Calculated properties

thermal ALD of Rh on Rh(100) from Rh(EtCp)(chd), then H2, doses: 10 Pa for 2 s then 100 Pa for 10 s, with 5 s purges, chd: 1,3-cyclohexadiene by a mean-field microkinetic model on r2SCAN+rVV10//rev-vdW-DF2 (worse than guessing on published processes) (remark: this model missed its lab check; the model has no sink for the precursor's carbon, so any that stays limits growth; no growth of Rh; that may be false, as this functional puts deposition too far uphill) → net Rh growth per cycle (100 °C) 0.00 atoms/nm², net Rh growth per cycle (200 °C) 0.00 atoms/nm²
Sn_In with added F near the a-HfO2/a-In2O3 interface, 0.3 Å from interface 1 on the amorphous In2O3 side by HSE (remark: one site in one model; a metastable level; the glass itself may hold the carrier; includes a wider rearrangement of the stack; involves a charge at which the stack's own anions bond to each other; this method missed its lab check) → transition level above valence band of amorphous In2O3 (+2/+1) 1.50 eV
bilayer of a-HfO2 on top of a-InGa3Zn2O8, O atom (bonded to 1 Zn at 2.06 Å and 3 Hf at 2.15 to 2.20 Å; 4.7 Å from the defect's centre; 2.6 Å into the amorphous HfO2 from the interface) at an O vacancy (charge +2; 5.8 Å into the amorphous HfO2 from the interface) in a stack by PBEsol ΔSCF on HSE06 geometries (remark: atoms' shifts narrowly missed their lab check; one small model of the interface) → core-level O 1s binding-energy shift (relative to the mean line inside the amorphous HfO2 without the defect) 0.94 eV, initial-state part of the O 1s shift (relative to the mean line inside the amorphous HfO2 without the defect) 0.98 eV, final-state (screening) part of the O 1s shift (relative to the mean line inside the amorphous HfO2 without the defect) -0.04 eV
amorphous indium gallium zinc oxide with an atomic ratio of In:Ga:Zn = 1:3:2, H on metal at an O vacancy holding one H (charge -1; with two electrons trapped on metals) by HSE06 on r2SCAN geometries (remark: such values missed their lab check, which had only other elements; a learned potential made the glass; some sites may ionize in a larger cell; some sites aren't minima in HSE06; some sites include a lasting rearrangement of the glass; most sites are probably less stable than at charge +1) → size of the quadrupole coupling C_Q of ²H (mean over the 3 sites where it's bonded to 1 In and 1 Ga) 0.064 MHz, size of the quadrupole coupling C_Q of ²H (mean over the 3 sites where it's bonded to 1 In and 1 Zn) 0.050 MHz
Ru(cyclo[CH2CHCHCHCHCH])(C6H6) adsorbed on Al/Ru-terminated RuAl(110) by rev-vdW-DF2 (remark: an adsorbate's ring lies on the surface, and has nearly left its metal) → C-H bond length within the adsorbate 1.14 Å, longest C-C bond length within the adsorbate 1.54 Å
amorphous HfO2 bearing 6.7 OH groups per square nanometer, Br atom (bonded to Hf of the surface; accepting an H bond from O) of reacted SiBr4 (split into Br3Si (on O) and Br (on Hf)), adsorbed at a surface density of 0.84 × 10¹⁴ per cm² by HSE06 ΔSCF on r2SCAN+rVV10 geometries (remark: not checked against measurements; one small patch, and a learned potential made the glass; other products may be lower) → core-level Br 3d5/2 binding-energy shift (relative to Br bonded to Si in gaseous SiBr4) -3.76 eV
HfI4(g) + 2 Si2H6(g) → HfSi2(s) + 2 SiI2(g) + 6 H2(g) by r2SCAN+rVV10//rev-vdW-DF2 (remark: this method missed its lab check, putting depositions too far uphill) → electronic reaction energy 3.30 eV, reaction free energy with each gas at 1 bar (200 °C) 0.32 eV, reaction free energy with each gas at 1 bar (300 °C) -0.23 eV, reaction free energy with each gas at 1 bar (400 °C) -0.79 eV
clean Re(0001), ordered monolayer of the carboxylic acid C7H6O2 (R-COOH → RCOO* + ½ H2, R = phenyl), molecular coverage 4.36 nm⁻², 2 per periodic cell by r2SCAN+rVV10 on rev-vdW-DF2 geometries (remark: this kind of calculation missed its lab check; such changes were mostly too negative; a ring has leant over, and binds through its carbons) → change in work function on coating -1.54 eV
H3PO4-mediated Si–N bond cleavage in the SiF3-NHSi(OH)3 cluster model of SiN_x in water, 3 additional explicit H₂O, etchant at 1 mol L⁻¹, associative reaction path by ωB97M-V/SMD//B3LYP-D4 (remark: this method missed its lab check) → electronic energy of the reactant complex relative to the separated reactants -50.4 kJ/mol, electronic energy of the first intermediate relative to the separated reactants (adduct) -71.9 kJ/mol, electronic energy of the second transition state relative to the separated reactants (H transfer) -39.6 kJ/mol, electronic energy of the second intermediate relative to the separated reactants (adduct) -95.5 kJ/mol, electronic energy of the third transition state relative to the separated reactants (Si-O forms) -73.8 kJ/mol, electronic energy of the third intermediate relative to the separated reactants (adduct) -122.4 kJ/mol
uncoated wurtzite-phase ZnO (10-10), ordered monolayer of the sulfonic acid C18H38O3S (R-SO3H → RSO3* + H*, R = octadecyl, H* on a surface anion), molecular coverage 2.98 nm⁻², 1 per periodic cell by rev-vdW-DF2 (remark: not checked against measurements) → reaction energy per molecule (from the uncoated surface and the gas, negative if favourable) -4.11 eV, reaction energy per area (from the uncoated surface and the gas, negative if favourable) -12.2 eV/nm²
monoclinic ZrO2 (P21/c), interstitial Pt, in the lowest form on its migration path by HSE (remark: a rival form or path lies close; not checked against measurements) → relaxation volume (charge +2, Fermi level at the valence band top) 12.4 Å³, relaxation volume (charge +2, Fermi level at the conduction band bottom) 11.3 Å³
H-decorated V_O near the interface between amorphous Al2O3 and the (-201) face of β-Ga2O3, β-Ga2O3, d = 6.0 Å from interface 1 by HISS (remark: one site in one model; the passivant doesn't stay bonded at the defect; its depth differs with its charge; not checked against measurements) → binding energy (positive if bound) relative to a free H atom (Fermi level at the VBM of β-Ga2O3) 5.56 eV, binding energy (positive if bound) relative to a free H atom (Fermi level at mid-gap of β-Ga2O3) 2.88 eV
H2SO4-facilitated splitting of the Si–N linkage of Si(NH2)2F-NHSiH3 (a molecular model of silicon nitride) by water in aqueous media, associative mechanism, 3 additional explicit waters, preformed etchant complex at 1 mol/L by ωB97M-V/SMD//B3LYP-D4 (remark: this method missed its lab check) → electronic energy of the reactant complex relative to the separated reactants -71.0 kJ/mol
orthorhombic Hf0.5Zr0.5O2(100) on amorphous SiO2, Hf atom (bonded to 5 O at 1.99 to 2.46 Å and 2 F at 2.16 to 2.26 Å; bonded to the added F; 0.7 Å into the orthorhombic Hf0.5Zr0.5O2 from the interface) at an O vacancy with added 2 F (charge 0; 0.7 Å into the orthorhombic Hf0.5Zr0.5O2 from the interface) in a stack by PBEsol ΔSCF on HSE06 geometries (remark: atoms' shifts narrowly missed their lab check; one small model of the interface; the alloy is an ordered stand-in; the frozen core made Hf's shifts 21% too large in test molecules) → core-level Hf 4f binding-energy shift (relative to the same atom without the defect) 0.64 eV, initial-state part of the Hf 4f shift (relative to the same atom without the defect) 0.61 eV, final-state (screening) part of the Hf 4f shift (relative to the same atom without the defect) 0.03 eV
Al GB diffusion in fcc Ir (along the Σ3(112)[1-10] STGB) by r²SCAN (remark: this method missed its lab check) → segregation energy from its most stable site in bulk Ir (negative if bound) -0.11 eV
interstitial F in amorphous In-Ga-Zn-O with an In:Ga:Zn atomic ratio of 5:1:6, charge -1, as a fluoride ion, with F bonded to Ga at 2.02 Å, In at 2.33 Å, Zn at 2.45 Å by r²SCAN (remark: a learned potential made the glass) → highest harmonic wavenumber of the defect's atoms, with the host held 305 cm-1, Bader charge of that F -0.81 e
rutile GeO2 (P42/mnm), Rh on Ge's site, net spin 1 μB at charge 0 and 0 μB at charge -1 by HSE (remark: such values missed their lab check) → emission width at 0 K (electron capture at charge 0) 0.58 eV, emission width at 0 K (hole capture at charge -1) 0.57 eV
α-quartz silicon dioxide (P3_221, No. 154), Mg atom occupying a Si lattice site paired with a Ga atom occupying a Si lattice site (Mg_Si–Ga_Si), charge 0, spin 1/2, about C1 symmetry, nucleus: Si with 4 O at 1.60 to 1.62 Å, 3.58 Å from the atom with the most spin by HSE (remark: the isotropic part lacks core polarization) → isotropic ²⁹Si hyperfine coupling a 0.26 MHz, axial ²⁹Si hyperfine coupling b (A∥ = a + 2b) -0.30 MHz
single Bi adatom at a square-microfacet (A-type) step on the Cu(111) surface by GGA-PBEsol → energy at the step's foot relative to the terrace -0.866 eV
transition state in the aqueous cleavage of the Ti-N bond of Ti(OOH)(OH)2-NHTi(OH)3 (a cluster model of titanium nitride in peroxide) by acid hydrolysis with H3O⁺, 3 further explicit waters, etchant at 1 mol/L, hydrolysis; at this point: Ti-N breaks by ωB97M-V/SMD//B3LYP-D4 → Ti-N Wiberg bond order (bond to the leaving group) 0.19
rutile titania, O monovacancy paired with a F atom occupying an O lattice site (V_O–F_O), charge +3, atom: Ti with 4 O at 1.76 to 1.91 Å and 1 F at 2.07 Å, 2.1 Å from the defect by r2SCAN ΔSCF (remark: such values missed their lab check, which had only other elements) → core-level Ti 2p binding-energy shift (relative to the perfect crystal) -0.17 eV, initial-state part of the Ti 2p shift (relative to the perfect crystal) -0.33 eV, final-state (screening) part of the Ti 2p shift (relative to the perfect crystal) 0.16 eV
amorphous InZnO_x (In/Zn = 1/3), O atom (bonded to 4 Zn; 3.32 Å from the defect) at an O vacancy holding one H (charge -1; as H on metal; the missing O was bonded to 3 In and 1 Zn; nearest metals Zn at 1.8 Å, In at 1.9 Å, Zn at 2.0 Å, In at 2.8 Å and In at 3.7 Å) by HSE06 on r2SCAN geometries (remark: such values missed their lab check; a learned potential made the glass; it may ionize in a larger cell; metals trap two of the electrons, and in HSE06 such forms are almost never as stable as charge +1; includes a lasting rearrangement of the glass) → quadrupole coupling C_Q of ¹⁷O 1.91 MHz
amorphous GaZnO_x (Ga/Zn = 1/5), Zn atom (bonded to 3 O and 1 H; to 4 O without the defect; 1.68 Å from the defect) at an O vacancy holding one H (charge +1; as H on metal; the missing O was bonded to 1 Ga and 2 Zn; nearest metals Zn at 1.7 Å, Zn at 1.8 Å, Ga at 2.9 Å, Zn at 3.0 Å and Zn at 3.5 Å) by r²SCAN (remark: such values missed their lab check; a learned potential made the glass) → quadrupole coupling C_Q of ⁶⁷Zn 48.6 MHz, field-gradient asymmetry η 0.07
rhombohedral BTO, Mg atom occupying a Ba lattice site (Mg_Ba) by HSE (remark: the carriers may be the host's own; a charge may not be stable; a further charge may be stable) → highest stable charge 2 e